Calculated properties

Task: estimate the r²SCAN result for the recoil ejection of F from the surface of surface formed when 4.7 F atoms per nm² are added to clean Ge(100) with p(2×2) dimer buckling (fluorine at the very top of the slab, attached through 1 F–Ge bond, recoiling perpendicularly outward, 0 K, 1.28 nm² cell).
Answer: pre-kick F-Ge surface-attachment bond length 1.76 Å and Bader partial charge on the recoil fluorine atom before it is kicked -0.66 e